| Compound | Space group | System | Theory | Remark | Result |
|---|---|---|---|---|---|
| Pt5NiAs | Pmmm | - | DFT (r2SCAN) | - | electronic DOS in a window of about ±0.4 eV centered on the Fermi energy 0.835 states/eV per atom; maximum local spin moment 1.160 μB |
| rhombohedral Ag2 Ni1 O2 | R-3m | N-for-O substitution, 7.14% N | WC | - | electronic DOS in a window of about ±0.4 eV centered on the Fermi energy 0.459 states/eV per atom; maximum local spin moment 0.399 μB |
| orthorhombic ordered LaZn2Sn0.5Ge1.5 | C222 | - | optB88-vdW | - | electronic DOS in a window of about ±0.4 eV centered on the Fermi energy 0.421 states/eV per atom |
| Heusler Zr2TiAl | - | - | hybrid DFT (HSE06) | - | electronic DOS in a window of about ±0.4 eV centered on the Fermi energy 0.499 states/eV per atom; spin polarization ratio near the Fermi energy -35.74 %; maximum local spin moment 1.874 μB |
| Mn3Si | Fm-3m | Ir substituting for Mn (next to 8 Mn), 16.7% Ir | DFT (r2SCAN) | - | electronic DOS in a window of about ±0.4 eV centered on the Fermi energy 0.677 states/eV per atom; spin polarization ratio near the Fermi energy 2.38 %; M_tot per cell 11.57 μB; maximum local spin moment 3.037 μB |
| LaCu10In | Pmmm | neutral Cu vacancy (site 5 of 5), 24-atom cell | r2SCAN+SOC | - | electronic DOS in a window of about ±0.4 eV centered on the Fermi energy 0.397 states/eV per atom |
| cubic Ru1 Zn6 | Fm-3m | - | DFT (LDA) | - | electronic DOS in a window of about ±0.4 eV centered on the Fermi energy 0.335 states/eV per atom |
| orthorhombic Cu3 La4 O4 S4 | Fmm2 | neutral Cu monovacancy (site 1 of 2), 30-atom cell | r2SCAN+D3(BJ) | - | electronic DOS in a window of about ±0.4 eV centered on the Fermi energy 0.426 states/eV per atom |
| Li2IrBr6 | R-3 | - | rev-vdW-DF2 | - | electronic DOS in a window of about ±0.4 eV centered on the Fermi energy 0.659 states/eV per atom |
| orthorhombic F1 Ni1 O2 | C222_1 | neutral F monovacancy, 32-atom cell | DFT (r2SCAN) | - | electronic DOS in a window of about ±0.4 eV centered on the Fermi energy 0.201 states/eV per atom; spin polarization ratio near the Fermi energy 93.59 %; M_tot per cell 9 μB; maximum local spin moment 1.393 μB |
| tetragonal Au1 Pd1 Ti4 | P4/mmm | - | DFT (r2SCAN) | - | electronic DOS in a window of about ±0.4 eV centered on the Fermi energy 0.682 states/eV per atom; VRH shear modulus G 54.21 GPa; aggregate Young's modulus Y (VRH) 144.9 GPa; C11 229.2 GPa; C12 90.05 GPa; C13 134.4 GPa |
| cubic Fe1 Ir1 V6 | Pm-3 | Co-for-Fe substitution, 1 in 4 | r2SCAN+rVV10 | - | electronic DOS in a window of about ±0.4 eV centered on the Fermi energy 0.717 states/eV per atom |
| tetragonal Sn1 Te4 Y5 | I4/m | neutral Sn self-interstitial, 30-atom cell | hybrid DFT (HSE06) | - | electronic DOS in a window of about ±0.4 eV centered on the Fermi energy 0.333 states/eV per atom |
| orthorhombic Al8 Cu4 Yb1 | Immm | - | hybrid DFT (HSE06) | - | electronic DOS in a window of about ±0.4 eV centered on the Fermi energy 0.195 states/eV per atom |
| Bi2Te3-type In2Te3 | R-3m | Ge substituting for Te (6-fold site), 1 in 21 | HSE06+D3(BJ) | - | electronic DOS in a window of about ±0.4 eV centered on the Fermi energy 0.306 states/eV per atom |
| V2CS2 | P-3m1 | neutral C vacancy, 35-atom cell | rVV10 | - | electronic DOS in a window of about ±0.4 eV centered on the Fermi energy 0.518 states/eV per atom |
| tetragonal Ga1 Pd4 Sn1 Zn2 | P4/mmm | Cd-for-Zn substitution (14-fold site), 1 in 8 | hybrid DFT (HSE06) | - | electronic DOS in a window of about ±0.4 eV centered on the Fermi energy 0.280 states/eV per atom |
| SrCo2Ga9 | P6/mmm | - | WC | doubtful | electronic DOS in a window of about ±0.4 eV centered on the Fermi energy 0.246 states/eV per atom |
| cubic Mg1 O1 Sr3 | Pm-3m | neutral O monovacancy, 40-atom cell | DFT (r2SCAN) | - | electronic DOS in a window of about ±0.4 eV centered on the Fermi energy 0.724 states/eV per atom |
| hexagonal iron germanide | P6/mmm | Al-for-Fe substitution, 1 in 18 | HSE12 | - | electronic DOS in a window of about ±0.4 eV centered on the Fermi energy 0.267 states/eV per atom; spin polarization ratio near the Fermi energy 0.90 %; M_tot per cell 42.25 μB; maximum local spin moment 2.832 μB |
| cubic Mg7 Sc1 | Fm-3m | Y-for-Sc substitution, 1 in 8 | hybrid DFT (HSE06) | - | electronic DOS in a window of about ±0.4 eV centered on the Fermi energy 0.609 states/eV per atom |
| tetragonal Hf3 N6 V1 Zr2 | P4mm | - | MS0 | not the ground state | electronic DOS in a window of about ±0.4 eV centered on the Fermi energy 0.261 states/eV per atom; spin polarization ratio near the Fermi energy 2.81 %; maximum local spin moment 2.164 μB |
| orthorhombic Ca1 La3 Se4 | Cmmm | I-for-Se substitution (next to 2 Ca and 4 La), 1 in 16 | r2SCAN+D3(BJ) | - | electronic DOS in a window of about ±0.4 eV centered on the Fermi energy 0.531 states/eV per atom |
| cubic Al1 Ca3 O1 | Pm-3m | - | DFT (r2SCAN) | - | electronic DOS in a window of about ±0.4 eV centered on the Fermi energy 0.524 states/eV per atom |